Within r2SCAN+rVV10 with HSE06 band edges, a S-on-Te antisite defect (S$_{\mathrm{Te}}$) in Sr$_{3}$TeS$_{2}$ (Immm, No. 71) (at the defect's most favorable μ limit) (remark: Its formation energy is below zero at every Fermi level, so either the crystal takes up this defect in bulk, or a competing phase that would limit it isn't listed) is found to have a formation energy with Fermi level in mid gap of -0.14 eV.
Within r2SCAN+rVV10 with HSE06 band edges, a W atom occupying a Ta lattice site (W$_{\mathrm{Ta}}$) in TaI$_{2}$Cl$_{3}$ (P$\bar{1}$, No. 2) (in equilibrium with the host's decomposition products) is found to have a formation energy with Fermi level in mid gap of 1.50 eV.
Within r2SCAN+rVV10 with HSE06 band edges, Zr on La's site in La4Bi2S9 (Pnma) (site 4c at 0.05 0.25 0.24, in the growth that favours it most) is found to have a formation energy with Fermi level in mid gap of 1.04 eV.
A Sb atom occupying a Mo lattice site (Sb$_{\mathrm{Mo}}$) in MoO$_{3}$-II (P2$_{1}$/m, No. 11) (in equilibrium with the host's decomposition products) was studied in r2SCAN+rVV10 with HSE06 band edges, where its formation energy with Fermi level in mid gap equals 2.38 eV.
A Sr atom occupying an Ag lattice site (Sr$_{\mathrm{Ag}}$) in AgNiSbS$_{3}$ (P2$_{1}$2$_{1}$2$_{1}$, No. 19) (at the defect's most favorable μ limit) was studied in r2SCAN with HSE06 band edges, where its formation energy with Fermi level in mid gap equals 1.26 eV.
An interstitial H atom (H$_{\mathrm{i}}$) in SrO$_{3}$ (Aea2, No. 41) (in equilibrium with the host's decomposition products) was studied in r2SCAN with HSE06 band edges, where its formation energy with Fermi level in mid gap equals -0.91 eV.
A Fe atom occupying an In lattice site (Fe$_{\mathrm{In}}$) in ordered InAs$_{0.875}$P$_{0.125}$ (F$\bar{4}$3m, No. 216) (site 16e, (x, y, z) = (0.62, 0.62, 0.62), μ limit with the lowest defect E$_{form}$) was studied in r2SCAN+rVV10 with HSE06 band edges, where its formation energy with Fermi level in mid gap equals 1.75 eV.
Within r2SCAN+rVV10 with HSE06 band edges, a La atom occupying a Sr lattice site (La$_{\mathrm{Sr}}$) in Sr$_{2}$GaAlSe$_{5}$ (Cmc2$_{1}$, No. 36) (4a site (0, 0.12, 0.38), most favorable growth conditions for the defect) is found to have a formation energy with Fermi level in mid gap of -0.14 eV.
Within r2SCAN with HSE06 band edges, an O vacancy defect (Vac$_{\mathrm{O}}$) in Ge$_{2}$SiO$_{6}$ (C2/c, No. 15) (8f position, fractional coordinates 0.25, 0.05, 0.71, synthesis conditions most favouring the defect) (remark: further charges may be stable) is found to have a formation energy with Fermi level in mid gap of 0.36 eV.
Within r2SCAN+rVV10 with HSE06 band edges, a W-on-Mo antisite defect (W$_{\mathrm{Mo}}$) in ordered W$_{0.5}$Mo$_{0.5}$S$_{2}$ (Cmm2, No. 35) (at the defect's most favorable μ limit) is found to have a formation energy with Fermi level in mid gap of 0.04 eV.
A Na atom occupying a Li lattice site (Na$_{\mathrm{Li}}$) in antifluorite Li$_{2}$O (at the defect's most favorable μ limit) was studied in r2SCAN with HSE06 band edges, where its formation energy with Fermi level in mid gap equals 0.86 eV.
Within r2SCAN with HSE06 band edges, interstitial As in Al8SbAs7 (F-43m) (in the growth that favours it most) is found to have a formation energy with Fermi level in mid gap of 3.94 eV.
A Ge vacancy defect (Vac$_{\mathrm{Ge}}$) in TiGeO$_{4}$ (Cmmm, No. 65) (at the defect's most favorable μ limit) was studied in r2SCAN with HSE06 band edges, where its formation energy with Fermi level in mid gap equals 4.97 eV.
Within r2SCAN+rVV10 with HSE06 band edges, Hf on Nb's site in Au3NbTe4 (P-43m) (in the growth that favours it most) is found to have a formation energy with Fermi level in mid gap of -0.09 eV.
Within r2SCAN with HSE06 band edges, Zr on Y's site in YIn3S6 (P21/m) (in the growth that favours it most) (remark: further charges may be stable) is found to have a formation energy with Fermi level in mid gap of -0.01 eV.
A Sr atom occupying an Ag lattice site (Sr$_{\mathrm{Ag}}$) in AgMoO$_{2}$(PO$_{4}$) (P2$_{1}$/c, No. 14) (site 4e, (x, y, z) = (0.08, 0.21, 0.13), μ limit with the lowest defect E$_{form}$) was studied in r2SCAN with HSE06 band edges (remark: further charges may be stable), where its formation energy with Fermi level in mid gap equals -0.11 eV.
A Sn vacancy defect (Vac$_{\mathrm{Sn}}$) in ordered Ba$_{0.5}$Sr$_{0.5}$SnSe$_{2}$ (P2/m, No. 10) (1f (0, 0.5, 0.5), growth limit minimizing the defect's ΔH$_{f}$) was studied in r2SCAN+rVV10 with HSE06 band edges (remark: further charges may be stable; By its imaginary polar vibration the perfect crystal would distort at 0 K, and these numbers are for the undistorted form), where its formation energy with Fermi level in mid gap equals 0.02 eV.
A Te self-interstitial (Te$_{\mathrm{i}}$) in ZnTe (at the defect's most favorable μ limit) was studied in r2SCAN+rVV10 with HSE06 band edges, where its formation energy with Fermi level in mid gap equals 2.76 eV.
Within r2SCAN+rVV10 with HSE06 band edges, Sm on Bi's site in BiScS3 (P21/m) (in the growth that favours it most) is found to have a formation energy with Fermi level in mid gap of 0.31 eV.
A Gd atom occupying a Cu lattice site (Gd$_{\mathrm{Cu}}$) in Cu$_{2}$AlBS$_{4}$ (I$\bar{4}$, No. 82) (2c site (0, 0.5, 0.25), most favorable growth conditions for this defect) was studied in r2SCAN with HSE06 band edges, where its formation energy with Fermi level in mid gap equals 4.19 eV.
A Sr-on-Sc antisite defect (Sr$_{\mathrm{Sc}}$) in SrSc$_{2}$F$_{8}$ (C2/m, No. 12) (at the defect's most favorable μ limit) was studied in r2SCAN with HSE06 band edges (remark: further charges may be stable), where its formation energy with Fermi level in mid gap equals -0.20 eV.
Within r2SCAN+rVV10 with HSE06 band edges, Re on W's site in W2SeS3 (Pm) (site 1b at 0.49 0.5 1.0, in the growth that favours it most) is found to have a formation energy with Fermi level in mid gap of 0.97 eV.
Cl on O's site in Mg5ZnO6 (C2/m) (site 8j at 0.25 0.17 0.25, in the growth that favours it most) was studied in r2SCAN with HSE06 band edges, where its formation energy with Fermi level in mid gap equals 2.78 eV.
An interstitial H atom (H$_{\mathrm{i}}$) in Rb$_{4}$ThMo$_{4}$O$_{16}$ (C2/c, No. 15) (at the defect's most favorable μ limit) was studied in r2SCAN with HSE06 band edges, where its formation energy with Fermi level in mid gap equals 0.19 eV.